Computed values

## Ca2Zn3In5 (Ibam)
DFT-r2SCAN results
R at λ = 450 nm: 67 %
R at λ = 550 nm: 60 %
R at λ = 633 nm: 63 %
R at λ = 650 nm: 63 %

## LiHCl2 (Cm)
r2SCAN with spin–orbit coupling results
bandgap (r2SCAN, SOC included): 6.46 eV

## BaBi (P63/mmc)
r2SCAN+rVV10 results
bulk modulus B: 30 GPa

## CuAu2ZnGa (P21/m)
DFT-r2SCAN results
unscreened Drude plasma energy: 6.03 eV
smallest principal Drude plasma energy ħω_p: 5.80 eV
lowest plasmon energy: 12.19 eV
plasmonic figure of merit −ε′/ε″ at 633 nm: 0.86
absorptance averaged over the solar spectrum in the opaque limit: 26 %
visible light transmittance of a 10 nm film: 21 %

## Ta14AuS2 (R-3)
DFT-r2SCAN results
remark: metallic, and in good metals electrons carry most of the heat
ratio of bulk to shear moduli (K/G): 2.21
P-wave velocity VP: 4.66 km/s
vt: 2.48 km/s
average elastic wave velocity vm: 2.77 km/s
Debye temperature: 319 K
κL,min: 0.80 W/(m K)

## LaBr2F (R3m)
r2SCAN+rVV10 results
mean net atomic charge of La from Bader analysis: 2.16 e
mean net atomic charge of Br from Bader analysis: -0.67 e
mean net atomic charge of F from Bader analysis: -0.82 e

## Au2TeSe (Cm)
DFT-HSE06 results
calculated energy gap: 0.0 eV

## La2Rh2Ge (C2/c)
DFT-r2SCAN results
V/N: 22 Å³/atom

## Y12Co6Te (Im-3)
DFT-r2SCAN results
net spin moment: 0.1 μB/atom

## Li6HfTi2N6 (P-3)
DFT-r2SCAN results
Vzz at the Li nucleus: -0.088 ×10²¹ V/m²
Li quadrupolar asymmetry parameter ηQ: 0.98
Li quadrupolar coupling magnitude: 0.085 MHz
Li NQR frequency ν_NQR (highest line): 0.049 MHz
Vzz at the Hf nucleus: 5.87 ×10²¹ V/m²
Hf quadrupolar asymmetry parameter ηQ: 0.00

## Ba2PmPaS6 (P21/c)
r2SCAN+rVV10 results
Pa–S nearest-neighbor distance: 2.62 angstrom
Pm–S nearest-neighbor distance: 2.77 angstrom
Ba–S nearest-neighbor distance: 3.14 angstrom

## AgAuGa2Se4 (I-4)
r2SCAN+rVV10 results
electron effective mass m*: 0.06 m₀